{"compound": "t-HfO2", "system": "(100) surface, 8.9 Å thick film", "method": "GGA-PBEsol", "distance between the film's outermost nuclei [Å]": 7.243}
{"compound": "ZrCoH3", "space_group": "Cmcm", "system": "(100) surface, 5.3 Å thick film", "method": "GGA-PBEsol", "distance between the film's outermost nuclei [Å]": 3.979, "shortest distance between two atoms [Å]": 1.586}
{"compound": "monoclinic NaOH", "system": "(010) surface, 10.1 Å thick film", "method": "GGA-PBEsol", "distance between the film's outermost nuclei [Å]": 9.445, "shortest distance between two atoms [Å]": 0.973}
{"compound": "hcp K", "space_group": "P63/mmc", "system": "(0001) surface, 7.8 Å film", "method": "GGA-PBE", "distance between the film's outermost nuclei [Å]": 3.838}
{"compound": "BaCdAsF", "space_group": "P4/nmm", "system": "(100) surface, 4.4 Å film", "method": "r²SCAN", "remark": "doubtful", "distance between the film's outermost nuclei [Å]": 2.312}
{"compound": "Na", "space_group": "P63/mmc", "system": "(0001) surface, 15.5 Å film", "method": "GGA-PBEsol", "distance between the film's outermost nuclei [Å]": 12.22}
{"compound": "beta-SbO2", "space_group": "C2/c", "system": "(001) surface, 14.3 Å thick film", "method": "GGA-PBEsol", "distance between the film's outermost nuclei [Å]": 13.63}
{"compound": "LaNiSnH2", "space_group": "P63/mmc", "system": "(11-20) surface, 4.4 Å thick film", "method": "GGA-PBE", "distance between the film's outermost nuclei [Å]": 2.937, "shortest distance between two atoms [Å]": 1.590}
{"compound": "HInO2", "space_group": "Pmn21", "system": "(100) surface, 6.7 Å thick film", "method": "GGA-PBE", "distance between the film's outermost nuclei [Å]": 5.460, "shortest distance between two atoms [Å]": 1.022}
{"compound": "TiCrH", "space_group": "Amm2", "system": "(010) surface, 6.4 Å film", "method": "GGA-PBE", "remark": "doubtful", "distance between the film's outermost nuclei [Å]": 5.637, "shortest distance between two atoms [Å]": 1.742}
{"compound": "Sr2CoH6", "space_group": "Fm-3m", "system": "(111) surface, 17.2 Å film", "method": "GGA-PBE", "distance between the film's outermost nuclei [Å]": 14.90, "shortest distance between two atoms [Å]": 1.606}
{"compound": "Li4NH", "space_group": "I41/a", "system": "(001) surface, 12.3 Å thick film", "method": "r²SCAN", "distance between the film's outermost nuclei [Å]": 11.61, "shortest distance between two atoms [Å]": 1.854}
{"compound": "ScH2Cl", "space_group": "P6/mmm", "system": "(11-20) surface, 5.4 Å thick film", "method": "GGA-PBE", "distance between the film's outermost nuclei [Å]": 4.497, "shortest distance between two atoms [Å]": 1.907}
{"compound": "KHS", "space_group": "P21/m", "system": "(010) surface, 7.3 Å film", "method": "GGA-PBEsol", "distance between the film's outermost nuclei [Å]": 5.819, "shortest distance between two atoms [Å]": 1.362}
{"compound": "simple cubic Ge", "system": "(111) surface, 6.2 Å thick film", "method": "GGA-PBEsol", "distance between the film's outermost nuclei [Å]": 4.392}
{"compound": "fluorite-type LuH2", "system": "(111) surface, 8.7 Å thick film", "method": "GGA-PBE", "distance between the film's outermost nuclei [Å]": 7.503, "shortest distance between two atoms [Å]": 2.083}
{"compound": "Mn2FeSn", "space_group": "Ama2", "system": "(100) surface, 6.3 Å film", "method": "GGA-PBEsol", "distance between the film's outermost nuclei [Å]": 4.889}
{"compound": "B1 KH", "system": "(001) surface, 16.8 Å thick film", "method": "GGA-PBEsol", "distance between the film's outermost nuclei [Å]": 14.03}
{"compound": "Na4H3F", "space_group": "P4/mmm", "system": "(110) surface, 12.0 Å thick film", "method": "GGA-PBE", "distance between the film's outermost nuclei [Å]": 9.701, "shortest distance between two atoms [Å]": 2.335}
{"compound": "ε-TiH2", "system": "(101) surface, 10.2 Å thick film", "method": "GGA-PBE", "distance between the film's outermost nuclei [Å]": 9.329, "shortest distance between two atoms [Å]": 1.881}
{"compound": "CoNiGeSi", "space_group": "Pmm2", "system": "(110) surface, 4.4 Å film", "method": "r²SCAN", "remark": "doubtful: the cells may differ in a second way, such as a distortion that only some of them made, so their differences needn't come from the stated change", "distance between the film's outermost nuclei [Å]": 2.659}
{"compound": "ordered LiCl0.5Br0.5", "space_group": "P3m1", "system": "(11-20) surface, 4.0 Å thick film", "method": "GGA-PBEsol", "distance between the film's outermost nuclei [Å]": 2.401}
{"compound": "wurtzite CuH", "system": "(10-10) surface, 7.3 Å thick film", "method": "GGA-PBEsol", "distance between the film's outermost nuclei [Å]": 6.117, "shortest distance between two atoms [Å]": 1.644}
{"compound": "alpha-quartz BeF2", "space_group": "P3121", "system": "(0001) surface, 5.3 Å film", "method": "r²SCAN", "distance between the film's outermost nuclei [Å]": 4.216}